DFT results

formula	space group	functional	result
tetragonal AuFeCs2Cl6	I4/mmm, tetragonal	r²SCAN+U+rVV10	mass density 4.49 g cm⁻³; energy relative to competing phases 74 meV/atom
monoclinic MoV2O8	P2_1/m, monoclinic	r²SCAN+rVV10	mass density 3.62 g cm⁻³; energy relative to competing phases 48 meV/atom; atomization energy per atom 5.82 eV atom⁻¹
MoMnC	P21/c	r2SCAN	mass density 7.75 g cm⁻³; energy relative to competing phases 15 meV/atom; atomization energy per atom 5.59 eV atom⁻¹; DOS at EF 0.40 per eV per atom
HfZn3	R-3m	r2SCAN	mass density 9.73 g cm⁻³; atomization energy per atom 2.91 eV atom⁻¹; DOS at EF 0.539 per eV per atom